An O atom (in a molecule with no bond to the surface; bonded to H and C; accepting an H bond from N, donating an H bond to N) of intact adsorbed tBuCOOH on (0001) face of beta-Si3N4 bearing 6.0 NH2 and 6.0 NH species per square nanometre (coverage 0.67 × 10¹⁴ cm⁻²) was studied in HSE06 ΔSCF on r2SCAN+rVV10 geometries (remark: its lab check passed, but had no case like this), where its binding energy Eb of the oxygen 1s level with respect to the vacuum level of the surface without adsorbates (calibrated to one measured line) equals 536.61 eV.
A surface O atom (bonded to 3 Zr, and to Si of the adsorbate; 0.6 Å below the adsorbate-free surface's top heavy atom) beside intact adsorbed SiH3(NiPr2) on bare m-ZrO2(-111) surface (coverage 0.75 × 10¹⁴ cm⁻²) was studied in r2SCAN ΔSCF on r2SCAN+rVV10 geometries (remark: its lab check passed, but had no case like this), where its binding energy Eb of the oxygen 1s level with respect to the vacuum level of the surface without adsorbates (calibrated to one measured line) equals 535.93 eV, its O 1s binding energy shift relative to the substrate peak equals 0.78 eV, its O 1s BE shift from the substrate line (initial-state part only) equals 0.34 eV and its final-state (screening) contribution to the O 1s binding energy shift from the substrate line equals 0.44 eV.
A surface O atom (bonded to Si, and to Al of the adsorbate; 1.3 Å below the adsorbate-free surface's top heavy atom) beside reacted AlMe2Cl (split into CH3AlCl (on O) and C2H6 (with CH3 from the slab, with no bond to the surface)) on (101) facet of SiO2 in the α-cristobalite phase capped with 4.9 OCH3 per nm² (coverage 0.61 × 10¹⁴ cm⁻²) was studied in PBEsol ΔSCF on r2SCAN+rVV10 geometries (remark: its lab check passed, but had no case like this; other products may be lower), where its binding energy Eb of the oxygen 1s level with respect to the vacuum level of the surface without adsorbates (calibrated to one measured line) equals 535.75 eV and its O 1s binding energy shift relative to the substrate peak equals -1.11 eV.
A surface O atom (bonded to H and 2 Hf; donating an H bond to I; 0.1 Å above the adsorbate-free surface's top heavy atom) beside reacted HI (split into I (on Hf) and H (on O)) on bare m-HfO2(-111) surface (coverage 0.76 × 10¹⁴ cm⁻²) was studied in HSE06 ΔSCF on r2SCAN+rVV10 geometries (remark: its lab check passed, but had no case like this; other products may be lower), where its binding energy Eb of the oxygen 1s level with respect to the vacuum level of the surface without adsorbates (calibrated to one measured line) equals 536.85 eV and its O 1s binding energy shift relative to the substrate peak equals 1.37 eV.
An O atom (bonded to 4 Zr at 2.07 to 2.43 Å; 3.7 Å into the amorphous ZrO2 from the electrode's outer plane) in a stack of amorphous ZrO2 film between (111)-oriented platinum electrodes was studied in LAK ΔSCF on r2SCAN geometries (remark: atoms' shifts narrowly missed their lab check; one small model of the interface; the oxide's binding energies are probably too high), where its O 1s BE (vs. EF, calibrated to one measured line) equals 530.02 eV.
Within PBEsol ΔSCF on r2SCAN+rVV10 geometries, a surface O atom (bonded to 2 Zn, and to Mo of the adsorbate; 0.1 Å above the adsorbate-free surface's top heavy atom; one of 2 alike) beside reacted MoO2Cl2 (split into ClMoO2 (on O and Zn) and Cl (on Zn)) on ZnO(10-10) (wurtzite, clean surface) (coverage 0.75 × 10¹⁴ cm⁻²) (remark: its lab check passed, but had no case like this; other products may be lower) is found to have a binding energy Eb of the oxygen 1s level with respect to the vacuum level of the surface without adsorbates (calibrated to one measured line) of 535.49 eV and an O 1s binding energy shift relative to the substrate peak of -0.13 eV.
Within HSE06 ΔSCF on r2SCAN+rVV10 geometries, an O atom (in Cl2MoO2; bonded to Mo, and to Ge of the surface) of reacted MoO2Cl2 (inserted into a surface Ge-Ge bond) on Ge(100)-(2×1):H with H–Ge–Ge–H dimers (coverage 0.78 × 10¹⁴ cm⁻²) (remark: its lab check passed, but had no case like this; other products may be lower; less sure, as electrons probably drifted into a level that the hole pulls down) is found to have a binding energy Eb of the oxygen 1s level with respect to the vacuum level of the surface without adsorbates (calibrated to one measured line) of 535.69 eV.
An O atom (in ClMoO2; bonded to Mo, and to Y of the surface) of reacted MoO2Cl2 (split into ClMoO2 (on O and Y) and Cl (on Y)) on fluorinated bixbyite Y2O3(111), with 3.1 bridging F per nm² (coverage 0.52 per nm²) was studied in r2SCAN ΔSCF on r2SCAN+rVV10 geometries (remark: its lab check passed, but had no case like this; other products may be lower; less sure, as electrons probably drifted into a level that the hole pulls down), where its binding energy Eb of the oxygen 1s level with respect to the vacuum level of the surface without adsorbates (calibrated to one measured line) equals 536.35 eV, its O 1s binding energy shift relative to the substrate peak equals 2.37 eV and its final-state (screening) contribution to the O 1s binding energy shift from the substrate line equals -0.06 eV.
Within PBEsol ΔSCF on r2SCAN geometries, an O atom (bonded to 1 Hf at 2.05 Å and 2 W at 2.07 to 2.14 Å; 0.1 Å from the defect's centre; 1.4 Å outside the electrode's outer plane that the polarization points away from) at an O vacancy (1.4 Å outside the electrode's outer plane that the polarization points away from) in a stack of W(001)/Hf0.5Zr0.5O2 (orthorhombic)/W(001) + 6.0 O/nm² (remark: atoms' shifts narrowly missed their lab check; one small model of the interface; the stack has a lower, rebuilt form; atoms move off their sites; the defect has rebonded away from its first site; the oxide's binding energies are probably too high) is found to have an O 1s BE (vs. EF, calibrated to one measured line) of 530.73 eV.
An O atom (bonded to H and O, and to Cu of the surface; one of 2 alike) of intact adsorbed H2O2 on bare Cu(100) surface (coverage 0.99 × 10¹⁴ cm⁻²) was studied in PBEsol ΔSCF on r2SCAN+rVV10 geometries (remark: at best metastable, as a reacted form is lower), where its O 1s binding energy (referenced to the Fermi level, calibrated to one measured line) equals 532.31 eV.
A surface O atom (bonded to H and 2 Al, and to Al of the adsorbate; donating 2 H bonds to O; level with the adsorbate-free surface's top heavy atom; one of 3 alike) beside intact adsorbed AlI3 on hydroxylated α-Al2O3(0001) (15.3 bridging OH/nm²) (coverage 0.73 × 10¹⁴ cm⁻²) was studied in r2SCAN ΔSCF on r2SCAN+rVV10 geometries (remark: its lab check passed, but had no case like this), where its binding energy Eb of the oxygen 1s level with respect to the vacuum level of the surface without adsorbates (calibrated to one measured line) equals 536.30 eV, its O 1s binding energy shift relative to the substrate peak equals 2.06 eV, its O 1s BE shift from the substrate line (initial-state part only) equals 1.65 eV and its final-state (screening) contribution to the O 1s binding energy shift from the substrate line equals 0.41 eV.
Within PBEsol ΔSCF on r2SCAN+rVV10 geometries, a surface O atom (bonded to Ga, and to W of the adsorbate; 0.7 Å above the adsorbate-free surface's top heavy atom) beside reacted WF6 (split into F5W (on Ga and O) and F (on Ga)) on adsorbate-free β-Ga2O3(010) (coverage 0.73 × 10¹⁴ cm⁻²) (remark: its lab check passed, but had no case like this; the surface is metastable, as it has a lower form; other products may be lower) is found to have a binding energy Eb of the oxygen 1s level with respect to the vacuum level of the surface without adsorbates (calibrated to one measured line) of 537.42 eV and an O 1s binding energy shift relative to the substrate peak of 0.99 eV.
Within r2SCAN ΔSCF on r2SCAN+rVV10 geometries, a surface O atom (bonded to H and 2 La, and to Zr of the adsorbate; level with the adsorbate-free surface's top heavy atom) beside the adsorbed product of the step O-H* + O-Zr(NMe2)3* → (O)2Zr(NMe2)2* + HNMe2 (earlier: Zr(NMe2)4 binds at O-H and loses NMe2 as HNMe2) on hydroxylated hexagonal La2O3(0001), with 10.0 OH per nm² (coverage 0.83 per nm²) (remark: its lab check passed, but had no case like this; one of several forms of this termination; the surface is metastable, as it has a lower form; the product may have lower forms; a little less sure, as it converged slowly) is found to have a binding energy Eb of the oxygen 1s level with respect to the vacuum level of the surface without adsorbates (calibrated to one measured line) of 534.78 eV.
Within HSE06 ΔSCF on r2SCAN+rVV10 geometries, a surface O atom (bonded to H and Al; accepting an H bond from O, donating an H bond to Cl; 0.1 Å below the adsorbate-free surface's top heavy atom) beside reacted SiH2Cl2 (split into ClH2Si (on O) and Cl (with no bond to the surface)) on AlN(0001), with OH on three in four of the top Al atoms and H2O on the rest (coverage 1.00 per nm²) (remark: its lab check passed, but had no case like this; the slab has an unscreened polarization field; the surface is metastable, as it has a lower form; the slab's own field lowers the top's lines by roughly 0.55 eV against the substrate's; other products may be lower) is found to have a binding energy Eb of the oxygen 1s level with respect to the vacuum level of the surface without adsorbates (calibrated to one measured line) of 535.92 eV.
Within PBEsol ΔSCF on r2SCAN+rVV10 geometries, an O atom (in CH3O3S; bonded to S; one of 2 alike) of reacted MeSO3H (split into CH3O3S (on Cu) and H (on O)) on clean Cu2O(111) surface (coverage 0.81 × 10¹⁴ cm⁻²) (remark: its lab check passed, but had no case like this; another termination may be more stable; the surface is metastable, as it has a lower form; includes a rearrangement of the slab; other products may be lower) is found to have a binding energy Eb of the oxygen 1s level with respect to the vacuum level of the surface without adsorbates (calibrated to one measured line) of 536.69 eV and an O 1s binding energy shift relative to the substrate peak of 0.69 eV.
Within PBEsol ΔSCF on r2SCAN+rVV10 geometries, an O atom (in C4H10O2Sb; bonded to C and Sb; one of 2 alike) of the adsorbed product of the step Si-H* + Sb(OEt)3 → Si-Sb(OEt)2* + EtOH on Si(100)-(2×1), with one H on each dimer atom (coverage 0.85 per nm²) (remark: its lab check passed, but had no case like this; the product may have lower forms; less sure, as electrons probably drifted into a level that the hole pulls down) is found to have a binding energy Eb of the oxygen 1s level with respect to the vacuum level of the surface without adsorbates (calibrated to one measured line) of 535.79 eV.